We ran DFT (r2SCAN) on SnYNa (#129) and found that its shear modulus G is 27 GPa and its tensile modulus is 66 GPa.